crystal; space group; system; functional; remark; result
hexagonal Zr₃Ti₃Sn₂P (zirconium titanium tin phosphide); P-62m; -; r2SCAN; doubtful; "phonon-limited basal-plane resistivity at 300 K 123.1 uOhm cm; phonon contribution to the c-axis resistivity at 300 K 25.61 uOhm cm; electron-phonon coupling strength λ 0.145; electron mean free path λ (300 K) 8.901 nm"
tetragonal Rb₃CdH₅ (rubidium cadmium hydride); I4/mcm; ε_biax = +0.8% in the (001) plane; r2SCAN; -; "a 8.023 Å; unit-cell edge length c 12.07 Å; ρ 3.196 g/cc; nearest-neighbor distance averaged over all atoms 2.321 Å; shortest Rb nearest-neighbour distance 2.892 Å; longest Rb–neighbour distance in the first coordination sphere 3.339 Å"
tetragonal Al₄PAs₂Sb; P-42m; -1.2% [110] uniaxial strain; PET-OMat-S (machine-learned potential); -; "average lattice thermal conductivity at 300 K 32.84 W/m·K; κ_lat ⊥ c at 300 K 32.39 W/m·K; lattice thermal conductivity κ_L along c at 300 K 33.74 W/m·K; isotropic average of the lattice thermal conductivity tensor at 300 K in the absence of isotopic disorder 33.46 W/m·K"
orthorhombic Sc₃VO₄Cl₄; Fmm2; -; r²SCAN0; -; net magnetization 0.2 μB/atom